Within r2SCAN+rVV10, non-crystalline Sb51Se49 (remark: a learned potential made the glass) is found to have a mass density of 5.466 g cm⁻³, a Young's modulus of 22.6 GPa, a CN_avg of 2.67, an average bond length of 2.707 Å and a per-atom formation energy of -0.123 eV per atom.
non-crystalline Ag10Ga10Se80 was studied in r2SCAN+rVV10 (remark: a learned potential made the glass), where its mass density equals 4.923 g cm⁻³, its Young's modulus equals 21.1 GPa, its CN_avg equals 2.81, its average bond length equals 2.487 Å and its per-atom formation energy equals -0.0847 eV per atom.
Within r2SCAN+rVV10, non-crystalline 50.4Al2O3–39.1TiO2–10.5SiO2 (mol%) (remark: a learned potential made the glass) is found to have a mass density of 3.361 g cm⁻³, a Young's modulus of 142 GPa, an average cation coordination number of 4.88, an average bond length of 1.843 Å and a per-atom formation energy of -3.21 eV per atom.
Within r2SCAN+rVV10, amorphous Sn43In29Ga20Hf8 oxide (remark: a learned potential made the glass) is found to have a mass density of 6.731 g cm⁻³, a Young's modulus of 130 GPa, an average cation coordination number of 5.64, an average bond length of 2.070 Å and a per-atom formation energy of -1.98 eV per atom.
non-crystalline 64.8HfO2–11.7La2O3–23.5TiO2 (mol%) was studied in r2SCAN+rVV10 (remark: a learned potential made the glass), where its mass density equals 7.622 g cm⁻³, its Young's modulus equals 113 GPa, its average cation coordination number equals 6.40, its average bond length equals 2.181 Å and its per-atom formation energy equals -3.68 eV per atom.
non-crystalline 69.1SiO2–21.2Li2O–9.7ZnO (mol%) was studied in r2SCAN+rVV10 (remark: a learned potential made the glass), where its mass density equals 2.597 g cm⁻³, its Young's modulus equals 75.1 GPa, its average cation coordination number equals 4.00, its average bond length equals 1.789 Å and its per-atom formation energy equals -2.76 eV per atom.
Within r2SCAN+rVV10, non-crystalline 74.8Ta2O5–12.1Nb2O5–13.1TiO2 (mol%) (remark: a learned potential made the glass) is found to have a mass density of 6.804 g cm⁻³, a Young's modulus of 87.1 GPa, an average cation coordination number of 5.58, an average bond length of 1.952 Å and a per-atom formation energy of -3.01 eV per atom.
amorphous Sn64Zn24Al12 oxide was studied in r2SCAN+rVV10 (remark: a learned potential made the glass), where its mass density equals 6.021 g cm⁻³, its Young's modulus equals 121 GPa, its average cation coordination number equals 5.40, its average bond length equals 2.026 Å and its per-atom formation energy equals -1.87 eV per atom.
non-crystalline 54HfO2–32ZrO2–14SiO2 (mol%) was studied in r2SCAN+rVV10 (remark: a learned potential made the glass), where its mass density equals 7.212 g cm⁻³, its Young's modulus equals 132 GPa, its average cation coordination number equals 6.08, its average bond length equals 2.068 Å and its per-atom formation energy equals -3.58 eV per atom.
Within r2SCAN+rVV10, non-crystalline 50.4In2O3–49.6SnO2 (mol%) (remark: a learned potential made the glass) is found to have a mass density of 6.778 g cm⁻³, a Young's modulus of 116 GPa, an average cation coordination number of 5.76, an average bond length of 2.130 Å and a per-atom formation energy of -1.78 eV per atom.
non-crystalline Y0.79Al0.21O1.348N0.101 was studied in r2SCAN+rVV10 (remark: a learned potential made the glass), where its mass density equals 4.818 g cm⁻³, its Young's modulus equals 117 GPa, its average cation coordination number equals 5.74, its average bond length equals 2.225 Å and its per-atom formation energy equals -3.54 eV per atom.
non-crystalline 71In2O3–15.9Al2O3–13.1WO3 (mol%) was studied in r2SCAN+rVV10 (remark: a learned potential made the glass), where its mass density equals 6.364 g cm⁻³, its Young's modulus equals 106 GPa, its average cation coordination number equals 5.40, its average bond length equals 2.088 Å and its per-atom formation energy equals -2.06 eV per atom.
non-crystalline 79Al2O3–13Nb2O5–8Ta2O5 (mol%) was studied in r2SCAN+rVV10 (remark: a learned potential made the glass), where its mass density equals 3.924 g cm⁻³, its Young's modulus equals 131 GPa, its average cation coordination number equals 4.74, its average bond length equals 1.847 Å and its per-atom formation energy equals -3.13 eV per atom.
amorphous Si70La16Mg14 oxynitride with 69% N was studied in r2SCAN+rVV10 (remark: a learned potential made the glass), where its mass density equals 3.701 g cm⁻³, its Young's modulus equals 146 GPa, its average cation coordination number equals 4.52, its average bond length equals 1.977 Å and its per-atom formation energy equals -1.79 eV per atom.
Within a learned potential, non-crystalline As27Ge18Sb13Te34.4Se7.6 is found to have a mass density of 5.262 g cm⁻³, an atomic number density ρ0 of 31.99 atoms/nm³ and a ⟨CN⟩ of 2.914.
Within r2SCAN+rVV10, amorphous Zn68Ga23W9 oxide (remark: a learned potential made the glass) is found to have a mass density of 5.785 g cm⁻³, a Young's modulus of 90.3 GPa, an average cation coordination number of 4.40, an average bond length of 1.950 Å and a per-atom formation energy of -1.78 eV per atom.
non-crystalline 50SiO2–25GeO2–25ZnO (mol%) was studied in r2SCAN+rVV10 (remark: a learned potential made the glass), where its mass density equals 3.194 g cm⁻³, its Young's modulus equals 56.2 GPa, its average cation coordination number equals 3.99, its average bond length equals 1.740 Å and its per-atom formation energy equals -2.35 eV per atom.
non-crystalline Sb17Ga6Se64.7S12.3 was studied in a learned potential, where its mass density equals 4.548 g cm⁻³ and its atomic number density ρ0 equals 34.28 atoms/nm³.
amorphous Al54Hf32Ta14 oxide was studied in r2SCAN+rVV10 (remark: a learned potential made the glass), where its mass density equals 6.312 g cm⁻³, its Young's modulus equals 143 GPa, its average cation coordination number equals 5.34, its average bond length equals 1.950 Å and its per-atom formation energy equals -3.34 eV per atom.
non-crystalline 33.8B2O3–46.2MgO–20Al2O3 (mol%) was studied in r2SCAN+rVV10 (remark: a learned potential made the glass), where its mass density equals 2.580 g cm⁻³, its Young's modulus equals 77.8 GPa, its average cation coordination number equals 4.03, its average bond length equals 1.753 Å and its per-atom formation energy equals -2.85 eV per atom.
non-crystalline Ge32As13Te55 was studied in r2SCAN+rVV10 (remark: a learned potential made the glass), where its mass density equals 5.369 g cm⁻³, its Young's modulus equals 23.8 GPa, its CN_avg equals 2.78, its average bond length equals 2.642 Å and its per-atom formation energy equals 0.0645 eV per atom.
non-crystalline 41.8Al2O3–41.1TiO2–17ZrO2 (mol%) was studied in r2SCAN+rVV10 (remark: a learned potential made the glass), where its mass density equals 3.775 g cm⁻³, its Young's modulus equals 137 GPa, its average cation coordination number equals 5.16, its average bond length equals 1.908 Å and its per-atom formation energy equals -3.29 eV per atom.
Within r2SCAN+rVV10, non-crystalline 78SnO2–22Al2O3 (mol%) (remark: a learned potential made the glass) is found to have a mass density of 5.604 g cm⁻³, a Young's modulus of 134 GPa, an average cation coordination number of 5.48, an average bond length of 1.989 Å and a per-atom formation energy of -2.20 eV per atom.
Within r2SCAN+rVV10, non-crystalline Ga28Ge16Te56 (remark: a learned potential made the glass) is found to have a mass density of 5.364 g cm⁻³, a Young's modulus of 30.8 GPa, a CN_avg of 3.13, an average bond length of 2.666 Å and a per-atom formation energy of -0.178 eV per atom.
Within r2SCAN meta-GGA, a-Co32Fe28B20P20 (remark: a learned potential made the glass) is found to have a mass density of 7.013 g cm⁻³, a CN_avg of 11.0, an average bond length of 2.387 Å and a per-atom formation energy of -0.123 eV per atom.
Within r2SCAN+rVV10, amorphous Hf71Si24Zr5 oxide (remark: a learned potential made the glass) is found to have a mass density of 7.478 g cm⁻³, a Young's modulus of 123 GPa, an average cation coordination number of 5.79, an average bond length of 2.029 Å and a per-atom formation energy of -3.52 eV per atom.
Within r2SCAN+rVV10, amorphous Y59Hf25Zr16 oxide (remark: a learned potential made the glass) is found to have a mass density of 6.284 g cm⁻³, a Young's modulus of 135 GPa, an average cation coordination number of 6.29, an average bond length of 2.221 Å and a per-atom formation energy of -3.80 eV per atom.
Within r2SCAN+rVV10, amorphous Zr69Hf31 oxynitride with 45% N (remark: a learned potential made the glass) is found to have a mass density of 6.978 g cm⁻³, a Young's modulus of 150 GPa, an average cation coordination number of 6.00, an average bond length of 2.158 Å and a per-atom formation energy of -2.74 eV per atom.
non-crystalline 74.2ZrO2–12.4Al2O3–13.5TiO2 (mol%) was studied in r2SCAN+rVV10 (remark: a learned potential made the glass), where its mass density equals 4.918 g cm⁻³, its Young's modulus equals 144 GPa, its average cation coordination number equals 6.03, its average bond length equals 2.058 Å and its per-atom formation energy equals -3.53 eV per atom.
amorphous Hf88Ta7Si5 oxide was studied in r2SCAN+rVV10 (remark: a learned potential made the glass), where its mass density equals 9.110 g cm⁻³, its Young's modulus equals 141 GPa, its average cation coordination number equals 6.21, its average bond length equals 2.081 Å and its per-atom formation energy equals -3.63 eV per atom.
amorphous Ti89Zr11 oxide was studied in r2SCAN+rVV10 (remark: a learned potential made the glass), where its mass density equals 4.100 g cm⁻³, its Young's modulus equals 125 GPa, its average cation coordination number equals 5.77, its average bond length equals 1.969 Å and its per-atom formation energy equals -3.33 eV per atom.
Within r2SCAN+rVV10, non-crystalline 73.7HfO2–11.7Y2O3–14.5SiO2 (mol%) (remark: a learned potential made the glass) is found to have a mass density of 7.763 g cm⁻³, a Young's modulus of 129 GPa, an average cation coordination number of 6.18, an average bond length of 2.117 Å and a per-atom formation energy of -3.67 eV per atom.